{"compound": "ammonium metaarsenite", "space_group": "P21/c, #14", "method": "r2SCAN+rVV10", "incompressibility [GPa]": 26}
{"compound": "Hf7P4", "space_group": "C2/m, #12", "method": "r2SCAN meta-GGA", "V/N [Å^3/atom]": 17.8}
{"compound": "SrPd6Sb4", "space_group": "P-6m2", "method": "r2SCAN meta-GGA", "hyperbolic window width [eV]": 0.00, "average interband contribution to Im(ε) in the 800–2500 nm range": 41}
{"compound": "MgMn3Fe3P4", "space_group": "P-6m2, #187", "method": "r2SCAN with spin–orbit coupling", "MCA constant [MJ/m³]": 0.93, "magnetocrystalline energy [meV per magnetic atom]": 0.14}
{"compound": "K3La2BiS6", "space_group": "C2/m, #12", "method": "r2SCAN+rVV10", "single-crystal elastic constant C11 [GPa]": 87.2, "single-crystal elastic constant C12 [GPa]": 27.0, "single-crystal elastic constant C13 [GPa]": 26.3, "single-crystal elastic constant C22 [GPa]": 87.2, "single-crystal elastic constant C23 [GPa]": 26.2, "single-crystal elastic constant C33 [GPa]": 60.7}
{"compound": "LaGaGe2", "space_group": "P-3m1", "method": "r2SCAN meta-GGA", "hyperbolic window width [eV]": 0.00, "average interband contribution to Im(ε) in the 800–2500 nm range": 34}
{"compound": "ScHfZn", "space_group": "I4mm", "method": "r2SCAN meta-GGA", "single-crystal elastic constant C11 [GPa]": 149, "single-crystal elastic constant C12 [GPa]": 51.1, "single-crystal elastic constant C13 [GPa]": 74.1, "single-crystal elastic constant C33 [GPa]": 123, "single-crystal elastic constant C44 [GPa]": 81.4, "single-crystal elastic constant C66 [GPa]": 40.4}
{"compound": "LaY3Al2", "space_group": "Pmc21, #26", "method": "r2SCAN meta-GGA", "interband imaginary permittivity ε″ at 3 eV": 12, "interband imaginary permittivity ε″ at 5 eV": 5.1}
{"compound": "SrThI6", "space_group": "C2/c, #15", "method": "r2SCAN+rVV10", "Th quadrupolar coupling magnitude [MHz]": 96.6, "frequency of the uppermost Th NQR line [MHz]": 27.8}
{"compound": "Y4Ir2Cu", "space_group": "R-3m, #166", "method": "r2SCAN meta-GGA", "4d orbital population per Y atom (occupied states)": 2.1, "E_F-referenced center of mass of the occupied Y 4d partial DOS [eV]": -2.33, "5d orbital population per Ir atom (occupied states)": 8.1, "E_F-referenced center of mass of the occupied Ir 5d partial DOS [eV]": -2.67, "3d orbital population per Cu atom (occupied states)": 9.7, "E_F-referenced center of mass of the occupied Cu 3d partial DOS [eV]": -3.24}
{"compound": "IrCu4Zn4", "space_group": "I4/mmm, #139", "method": "r2SCAN meta-GGA", "interband imaginary permittivity ε″ at 0.5 eV": 86, "interband imaginary permittivity ε″ at 0.75 eV": 38, "interband imaginary permittivity ε″ at 1 eV": 27, "interband imaginary permittivity ε″ at 1.25 eV": 24, "interband imaginary permittivity ε″ at 1.5 eV": 22, "interband imaginary permittivity ε″ at 2 eV": 22}
{"compound": "La6AtO12", "space_group": "R-3", "method": "r2SCAN meta-GGA", "enthalpy of formation [eV atom⁻¹]": -3.07}
{"compound": "CsAtO3", "space_group": "R3m, #160", "method": "r2SCAN meta-GGA", "principal EFG component V_zz at the Cs site [×10²¹ V/m²]": 0.84, "cesium electric field gradient (EFG) asymmetry parameter": 0.00, "Cs quadrupolar coupling magnitude [MHz]": 0.069, "frequency of the uppermost Cs NQR line [MHz]": 0.015, "principal EFG component V_zz at the At site [×10²¹ V/m²]": -73.0, "astatine electric field gradient (EFG) asymmetry parameter": 0.00}
{"compound": "YNi4Ga", "space_group": "Cmmm, #65", "method": "r2SCAN meta-GGA", "worst-axis resistivity scaling figure of merit ρ_0 × λ [×10⁻¹⁶ Ω m²]": 15.8}
{"compound": "Ba2Pd5Ge4", "space_group": "Cmce, #64", "method": "r2SCAN meta-GGA", "electronic density of states at the Fermi level N(E_F) [per eV per atom]": 0.37}
{"compound": "VPt4Zn3", "space_group": "P4/mmm", "method": "r2SCAN meta-GGA", "net magnetization [Bohr magnetons per atom]": 0.00}